Calculated properties

At the PBEsol level, LiNiO2 (Fddd) (remark: doubtful) shows a largest spin moment on one atom of 0.686 μB.